At the PBEsol on r2SCAN+rVV10 geometries level, a freestanding Hf0.5Zr0.5O2 membrane with (001) faces and 6 cation layers, derived from the polar oIII polymorph (Pca2_1) (slab with 2 HF taken up per side in a 26 Å² cell, c as the polar axis, Hf planes alternating with Zr planes, positive/negative faces defined as cut) (remark: not checked against measurements; the film left that phase as it relaxed, and what it became depends on the search; rough, as the bare film leaves this phase) shows a reaction energy per HF taken up by the bare film (negative if exothermic) of -2.122 eV.